SC16 aluminum arsenide by GGA-PBEsol -> formation energy -0.32 eV per atom; vs experiment: AlAs (F-43m): formation enthalpy = -120 kJ/mol
GeZr2S3Se3 (P3m1), +1.5% biaxial strain in the (10-10) plane, other dimensions held by r²SCAN+rVV10 (remark: doubtful: the gap is so narrow that the bands may be crossed or inverted) -> calculated smallest direct gap 0.923 eV
Zr₂NbAuN (P4/mmm) by HSE -> calculated band gap 0.00 eV
Ta₂NbC₂Si (I4mm) by HISS -> volume 13.8 Å³ per atom